Calculated properties

formula	space group	method	remark	orientationally averaged electronic relative permittivity ε_r,∞	polarization-averaged long-wavelength refractive index
BaLuAuTe3	Cmcm	DFT (PBEsol)	doubtful	10.78	3.283
InMg2AsN4	Pmn21	DFT (PBEsol)	-	5.490	2.343